crystal, space group, functional, result
AgMnO4, P21/c, DFT (r2SCAN), elastic constant C46 -7.4 GPa
Cs2TiBr4Cl2, C2/m, r²SCAN+rVV10, electron effective mass m_e* along the b direction 2.0 mₑ; electron m* at 9° relative to the c axis 9.9 mₑ; electron effective mass at 9° from the normal to the bc plane 14 mₑ
RhPtZn4 intermetallic, #12, DFT (r2SCAN), computed electronic band gap 0.00 eV
calcium manganese iodide CaMnI4, #12, r²SCAN+U+rVV10, shortest Mn–I distance 2.93 Å; shortest Ca–I distance 3.09 Å